(2×1) Si(100) with F on every dimer atom, one each, etch step (*Ge)(*Si)SiF2 + HF(g) → (*Si)SiF3 + *GeH (HF breaking the Si-Ge back bond; once the site has reacted with 1 F2; Ge in place of one of the site's Si neighbours), 1.18 nm² surface cell by r2SCAN+rVV10 => d(Si–F) of the new bond in the product 1.59 angstrom, d(Ge–H) of the new bond in the product 1.53 angstrom
amorphous SiO2 surface bearing 1.4 free OH groups per square nanometer, etch step (*O)3Si(OH) + HF(g) → (*O)3SiF + H2O(g) (HF replacing OH), initial coordination shell of the reacting Si: 4 O at 1.62, 1.63, 1.65 and 1.66 Å, scissile bond 1.62 Å, supercell area 1.45 nm² by r2SCAN+rVV10 (remark: one patch of a glass that a learned potential made; one site of one small amorphous model; the surface is metastable, as it has a lower form) => newly formed Si–F bond distance in the product state 1.58 angstrom